CsCl-type PdCa (No. 221); r2SCAN+rVV10; formation energy: -0.64 eV/atom
LiAu31S16 (R-3m), no spin; B3LYP; formation energy: -0.32 eV/atom